Compound; System; Method; Remark; Result
a-In-Ga-O (cation ratio In:Ga = 1:5); Ga atom (bonded to 4 O at 1.81 to 1.92 Å), defect-free, quenched sample 3; DFT-r2SCAN; "such values missed their lab check; a learned potential made the glass"; "⁷¹Ga quadrupolar coupling constant C_Q -18.5 MHz; η (EFG) 0.82"
reaction CoCp2* → Co(cyclo[CCHCHCHCH])(Cp)* + H* on Co/Si-terminated CoSi(100) precovered with 6.4 Cl per nm²; 1.56 nm² cell; harmonic transition-state theory on optB88-vdW//rev-vdW-DF2; "the same calculation in rev-vdW-DF2 missed its lab check on clean surfaces' barriers; includes a transfer of charge that depends on the cell, and is probably overstated; may be too fast, as any rise to the separated fragments isn't counted"; "log10 of the forward rate coefficient in s⁻¹ at 200 °C 4.6; log10 of the forward rate coefficient in s⁻¹ at 300 °C 5.9; log10 of the forward rate coefficient in s⁻¹ at 400 °C 6.8"
bare NiSi(010), in the setting Pnma, whose b is the shortest axis; "F atom (bonded to C; one of 6 alike) of intact adsorbed hexafluoroacetylacetone (enol), coverage 0.89 per nm²"; PBEsol ΔSCF on r²SCAN+rVV10 geometries; "not checked against measurements; the thin slab distorts; the surface is metastable, as it has a lower form"; core-level F 1s binding-energy shift (relative to F bonded to C in gaseous Hhfac, a mean over 6 such atoms, after adding the adsorbate-free surface's work function) -1.97 eV
HCHO adsorbed on Mo(110) precovered with 1.8 CH2CHCHCH2 per nm²; 1.12 nm² cell; optB88-vdW//rev-vdW-DF2; "the same calculation in rev-vdW-DF2 missed its lab check on clean surfaces; the layer has a lower arrangement that the search missed"; "adsorption energy ΔE_ads (exothermic negative) -2.42 eV; coverage-induced change in adsorption energy from the clean surface (positive if weaker) -0.08 eV"
OH adsorbed on Ir(211) precovered with 1.6 (Cp) per nm²; 1.82 nm² cell; rev-vdW-DF2; -; "adsorbate net charge from Bader charge analysis -0.43 e; work-function difference between the surface with and without the adsorbate -0.02 eV; highest harmonic vibrational frequency of the adsorbate 3578 cm⁻¹"
hydrogen interstitial defect in amorphous In-Ga-Sn oxide of metal composition In:Ga:Sn = 4:1:1; mean over O sites bonded to 1 In + 1 Ga + 1 Sn; DFT-r2SCAN; "a learned potential made the glass; not checked against measurements"; energy relative to the mean O site, charge state +1 0.02 eV
ZnO; vanadium-for-zinc substitution, net spin 1 μB at charge +2 and 2 μB at charge +1; HSE06 + one-dimensional multiphonon theory; "other routes probably dominate; such values missed their lab check badly, and real capture can be far faster"; "direct MPE electron capture cross section at 300 K (initial charge +2) 3.8e-16 cm²; direct MPE electron capture cross section at 150 K (initial charge +2) 8.4e-16 cm²; direct MPE electron capture cross section at 450 K (initial charge +2) 2.3e-16 cm²; nonradiative electron capture coefficient at 300 K, direct multiphonon emission, for a center initially in charge state +2 9e-09 cm³/s; thermal activation energy of σn near 300 K, electron capture at q = +2 -0.03 eV; direct nonradiative multiphonon hole capture cross section at T = 300 K, initial charge state +1 8.8e-21 cm²"
gaseous PbO; name: lead monoxide; binary-encounter-Bethe (BEB) theory on G0W0 levels//ωB97X-D3(BJ); "this method missed its lab check; too low, as an outer core shell is left out"; maximum total electron-impact ionization cross section 6.40 Å²
amorphous Ga-Zn oxide (Ga:Zn = 5:1); "Ga atom (bonded to 4 O; 3.28 Å from the defect) at an O vacancy (charge +2; the missing O was bonded to 2 Ga and 1 Zn; nearest metals Ga at 2.1 Å, Ga at 2.5 Å, Zn at 2.6 Å, Ga at 2.9 Å and Ga at 3.3 Å)"; HSE06 on r²SCAN geometries; "such values missed their lab check; a learned potential made the glass; includes a lasting rearrangement of the glass"; ⁷¹Ga quadrupolar coupling constant C_Q 18.9 MHz
otherwise H-saturated Ge(001)(2×1); "reaction Si3H8(g) → Si2H5* + SiH3* (dissociative adsorption; Si2H5 goes to the Ge atom and SiH3 to the Sn atom) at neighbouring atoms of two dimers in one row (bare Ge and bare Sn), 2.56 nm² cell"; r²SCAN+rVV10; not checked against measurements; "adsorption energy before reaction (negative if bound) -0.63 eV; reaction energy with the separated reactants as the zero of energy, to the product -1.99 eV"
Si dangling-bond defect of the Si_2O≡Si type near the interface of HfO2 on Si(001); 0.4 Å into the Si from interface 1, the upper (001) face of Si against HfO2, total charge 0, reaction: Si• + NH3 → Si-NH2 + H; r²SCAN+rVV10; "one path at one site in one model; the bonds that change differ from those named; the released atom ends up bonded, not free; the products have a lower arrangement; not checked against measurements"; energy of the final state with respect to the neutral dangling bond plus free NH3 -0.12 eV
In-Ga-Zn oxide (amorphous, 4:2:3 metal atomic ratio); "O vacancy holding one H (charge 0; as H on metal; the missing O was bonded to 2 In and 2 Zn; nearest metals In at 1.9 Å, Zn at 2.2 Å, In at 2.3 Å, Zn at 2.3 Å and In at 3.3 Å)"; HSE06 on r²SCAN geometries; "not checked against measurements; a learned potential made the glass; this form is never the stable one in HSE06"; "standard deviation of the complete electron paramagnetic resonance line shape from hyperfine coupling to indium, gallium and hydrogen nuclei 389.6 mT; second-moment width √M2 of the full In, Ga and H ESR hyperfine envelope omitting the nucleus with the largest share of M2 108.8 mT; PR_spin (fraction of cell, ≈170 atoms) 0.041"